Computed values

| Crystal | Case | Theory | Remark | Result |
|---|---|---|---|---|
| amorphous 5:1:3 indium-gallium-zinc oxide | In atom (bonded to 6 O at 2.09 to 2.30 Å), quenched, defect-free, sample ID 3 | LAK on r2SCAN geometries | such values missed their lab check, which had only other elements; a learned potential made the glass | quadrupole coupling C_Q of ¹¹⁵In -193 MHz |
| amorphous In-Zn oxide (In:Zn = 1:1) | In atom (neighbours O at 2.15, 2.16, 2.19, 2.20, 2.24 and 2.54 Å; nearest metal Zn at 3.18 Å; 3.71 Å from the defect) at interstitial H (charge +1; as a hydroxyl; nearest metals In at 2.5 Å, In at 2.7 Å, In at 2.7 Å, Zn at 2.8 Å and Zn at 2.9 Å) | r2SCAN | such values missed their lab check, which had only other elements; a learned potential made the glass; includes a lasting rearrangement of the glass | quadrupole coupling C_Q of ¹¹⁵In 127 MHz; field-gradient asymmetry η 0.20 |
| non-crystalline InGaZnO<sub>4</sub> | In atom (bonded to 5 O; 3.24 Å from the defect) at interstitial H (charge -1; as H on metal; nearest metals Ga at 1.8 Å, In at 2.0 Å, Zn at 2.3 Å, Ga at 2.9 Å and In at 3.2 Å) | HSE06 on r2SCAN geometries | such values missed their lab check, which had only other elements; a learned potential made the glass; usually not the lowest form at this charge; includes a lasting rearrangement of the glass | quadrupole coupling C_Q of ¹¹⁵In 212 MHz |
| amorphous InGaO_x (In/Ga = 1/1) | In atom (bonded to 4 O; to 5 O without the defect; 3.55 Å from the defect) at an O vacancy holding two H (charge +2; as one H on metal and a hydroxyl; the missing O was bonded to 1 In and 2 Ga; nearest metals Ga at 1.8 Å, Ga at 1.9 Å, In at 2.4 Å, Ga at 3.4 Å and In at 3.8 Å) | r2SCAN | such values missed their lab check, which had only other elements; a learned potential made the glass; the sign means little, as η is near 1 | quadrupole coupling C_Q of ¹¹⁵In -284 MHz; field-gradient asymmetry η 0.93 |